EuPd₂Si₂ (I4/mmm, tetragonal) / PBE0 / ΔH_f: -0.8 eV per atom
orthorhombic ZnSb (Pbca, orthorhombic), based on the r2SCAN crystal structure / PBE0 / calculated band-gap energy: 1.1 eV [experiment: band gap 0.5 eV (orthorhombic, indirect)]
CsOs2O6 (Fd-3m) / r2SCAN+rVV10 / lattice parameter a: 10.122 angstrom [experiment: a = 10.149 Å (β-pyrochlore)]
EuIrGe₃ (I4mm, tetragonal) / HSEsol / aggregate shear modulus: 54.1 GPa / isotropic Young's modulus: 139 GPa / ν_iso: 0.285 / C11: 191 GPa / C12: 46.6 GPa / C13: 76.5 GPa